Simulation summary

We ran r2SCAN+rVV10 with HSE06 band edges on the ZnS(100) (F-43m)/AgCl(100) (Fm-3m) interface and found that its valence band discontinuity ΔEv (positive if higher in ZnS) is 0.571 eV and its conduction band discontinuity ΔEc (positive if higher in ZnS) is 1.62 eV.

When Fm-3m Ar(111) on P63mc ZnO(0001)A, fit 2 is calculated with r2SCAN+rVV10 with HSE06 band edges, the valence band discontinuity ΔEv (positive if higher in Ar) is -5.02 eV and the conduction band discontinuity ΔEc (positive if higher in Ar) is 2.87 eV.

We ran r2SCAN with HSE06 band edges on the Ti2AlC/Ga2AsSb(110) interface (remark: this method failed a lab check: a barrier's change between two contacts on one III–V crystal; this method failed a lab check: a barrier's change between two nitrides or other such compounds on Si or Ge) and found that its electron Schottky barrier is 0.0134 eV and its hole Schottky barrier is 0.398 eV.

When NiSi2(110)/PtTe2 monolayer is calculated with r2SCAN+rVV10 with HSE06 band edges (remark: this method failed a lab check: a barrier's change between two contacts, against spectra), the electron Schottky barrier is 0.817 eV and the hole Schottky barrier is -0.166 eV.

When Fm-3m Ag(100) on I-42d CuInTe2(001), fit 3 is calculated with r2SCAN+rVV10 (remark: this method failed a lab check: work of separation), the work per unit area to separate the interface into two free surfaces is 1.22 J/m^2.

We ran r2SCAN with HSE06 band edges on a Mg3Sn/a-SiO2 stack (remark: a learned potential made the glass; doubtful) and found that its hole Schottky barrier is 5.58 eV.

When LaSi2 on Ga2AsSb(001) is calculated with DFT-r2SCAN, the energy per unit interface area is -0.281 J/m^2.

When Ba6SbP3 (P21/m) is calculated with G₀W₀@r2SCAN (with r2SCAN's spin-orbit coupling added), the theoretical lowest direct energy gap at the G0W0 level including spin–orbit interaction is 1.37 eV and the theoretical offset of the smallest direct gap above the band gap in G0W0 with SOC is 0.00 eV.

We ran r2SCAN+rVV10 with HSE06 band edges on a NbGa3(112) (I4/mmm) contact on ZrO2(001) (P42/nmc) (remark: this method failed a lab check: a barrier's change between two metals on one substrate) and found that its electron Schottky barrier is 1.31 eV and its hole Schottky barrier is 4.38 eV.

We ran r2SCAN+rVV10 on Zr2Se(100) (Pnnm) deposited on CaIn2P2(0001) (P63/mmc) (remark: this method failed a lab check: work of separation) and found that its work per unit area to separate the interface into two free surfaces is 1.50 J/m^2.

We ran r2SCAN+rVV10 with HSE06 band edges on the RbGeI3(100) (Pm-3m)/BaHfN2(001) (P4/nmm) interface and found that its valence band discontinuity ΔEv (positive if higher in RbGeI3) is -0.120 eV and its conduction band discontinuity ΔEc (positive if higher in RbGeI3) is -1.90 eV.

We ran r2SCAN+rVV10 on AlSb(110) (F-43m) deposited on Y2Si2O7(110) (C2/m) and found that its work per unit area to separate the interface into two free surfaces is 0.700 J/m^2, its shortest film–substrate distance is 1.84 Å and its interface dipole barrier is 1.30 eV.

When the ZnCdSe (Zn content 68.75%)/Zn0.8125Cd0.1875S0.1875Se0.8125 heterojunction grown on Zn0.75Cd0.25Se(001) is calculated with HSE06 + spin-orbit coupling, the conduction band discontinuity ΔEc (positive if higher in Zn0.8125Cd0.1875S0.1875Se0.8125) is 0.126 eV, the valence band discontinuity ΔEv (positive if higher in Zn0.6875Cd0.3125Se) is 0.0684 eV, the theoretical band gap of Zn0.6875Cd0.3125Se is 1.91 eV and the theoretical band gap of Zn0.8125Cd0.1875S0.1875Se0.8125 is 2.10 eV.

We ran r2SCAN+rVV10 on Cu3Au(111) (Pm-3m) deposited on Al2O3(01-12) (R-3c) and found that its shortest film–substrate distance is 2.09 Å and its interface dipole barrier is 0.921 eV.

When Mg(0001) (P63/mmc) deposited on Bi2Te3(0001) (R-3m) is calculated with r2SCAN+rVV10 (remark: this method failed a lab check: work of separation), the work per unit area to separate the interface into two free surfaces is 0.527 J/m^2.

When Nd2O2S(0001) (P-3m1) deposited on GaAs(111)B (F-43m) is calculated with r2SCAN+rVV10, the work per unit area to separate the interface into two free surfaces is 1.02 J/m^2, the shortest film–substrate distance is 1.82 Å and the interface dipole barrier is -0.772 eV.